DFT results

r²SCAN+SOC gives a sheet of TiSnSe4 (space group P2/m) (1 layer) an electron work function of 5.87 eV. DFT-HSE06 gives HgCd2SeTe2 (space group P3m1) a calculated maximum gap around the Fermi energy of 0.389 eV and a calculated energy gap between occupied and unoccupied states of 0.389 eV.